Within DFT (r2SCAN), Y2InGa3 (Fmmm, #69) is found to have an absorption of a small sphere in water (400 to 700 nm) of 14 μm²/μm³ and an absorption of a small sphere in water (700 to 1350 nm) of 6.3 μm²/μm³. Ba6Zn5Ga (Cmmm, #65) was studied in DFT (r2SCAN), where its absorption of a small sphere in water (400 to 700 nm) equals 36 μm²/μm³ and its absorption of a small sphere in water (700 to 1350 nm) equals 7.5 μm²/μm³. Within DFT (r2SCAN), Sc2Al3Ge (R-3m, #166) is found to have an absorption of a small sphere in water (400 to 700 nm) of 11 μm²/μm³ and an absorption of a small sphere in water (700 to 1350 nm) of 3.2 μm²/μm³. Within DFT (r2SCAN), NiPt2Sn4 (C2/m, #12) is found to have an absorption of a small sphere in water (400 to 700 nm) of 13 μm²/μm³ and an absorption of a small sphere in water (700 to 1350 nm) of 4.1 μm²/μm³. AgAuSe4 (P2_1/m, #11) was studied in r²SCAN+rVV10, where its absorption of a small sphere in water (400 to 700 nm) equals 12 μm²/μm³ and its absorption of a small sphere in water (700 to 1350 nm) equals 2.2 μm²/μm³. FeCo2Zn (P4/mmm) was studied in DFT (r2SCAN), where its absorption of a small sphere in water (400 to 700 nm) equals 14 μm²/μm³ and its absorption of a small sphere in water (700 to 1350 nm) equals 4.7 μm²/μm³. Within DFT (r2SCAN), HfCuSn (P6_3mc, #186) is found to have an absorption of a small sphere in water (400 to 700 nm) of 12 μm²/μm³ and an absorption of a small sphere in water (700 to 1350 nm) of 4.4 μm²/μm³. RhPtAuIn (F-43m) was studied in DFT (r2SCAN), where its absorption of a small sphere in water (400 to 700 nm) equals 17 μm²/μm³ and its absorption of a small sphere in water (700 to 1350 nm) equals 5.4 μm²/μm³.